DFT results

[GGA-PBEsol] otherwise hydrogen-terminated Si(110) surface, band of the bend of SiH bonded to three Si (8 modes per cell) at the reacting site after the step SiCl4(g) → SiCl3* + Cl* (at two bonded surface atoms (bare Si and bare Si)), 1.3 nm² cell (remark: not checked against measurements; the product may have lower forms): infrared intensity (per cell, field normal to the surface) = 3.7 km/mol
[GGA-PBEsol] α-cristobalite SiO₂(101) slab bearing 4.9 single silanols (≡Si-OH) per square nanometer of surface, band of the Hf-O stretch of O bonded to Hf and Ta (one mode per cell) at the reacting site after the step Ta-O-H* + HfCl4 → Ta-O-HfCl3* + HCl (earlier: TaCl5 binds at O-H and loses Cl as HCl, then H2O replaces the grafted group's Cl with OH, releasing HCl (four times)), 1.6 nm² cell (remark: not checked against measurements; the product may have lower forms; rough, from few k-points): infrared intensity (per cell, summed over both in-plane directions) = 27 km/mol
[GGA-PBEsol] amorphous InGaZnO₄ surface model (OH coverage = 6.9 nm⁻²), band of the W-O stretch of O bonded to Ga and W (mixed with the Ga-O stretch of O bonded to Ga and W; one mode per cell) at the reacting site before the step O-H* + O-WF5* → (O)2WF4* + HF (earlier: WF6 binds at O-H and loses F as HF), 1.2 nm² cell (remark: not checked against measurements; one small patch, and a learned potential made the glass): infrared intensity (per cell, field normal to the surface) = 25 km/mol
[r2SCAN+rVV10] β-Si3N4(0001) with 6.0 NH2 and 6.0 NH per nm², band of the scissor of NH2 bonded to Si (2 modes per cell) at the reacting site after the step N-H* + Mo(NtBu)2(NMe2)2 → N-Mo(NtBu)2(NMe2)* + HNMe2, 1.5 nm² cell (remark: not checked against measurements; the product may have lower forms): infrared intensity (per cell, field normal to the surface) = 40 km/mol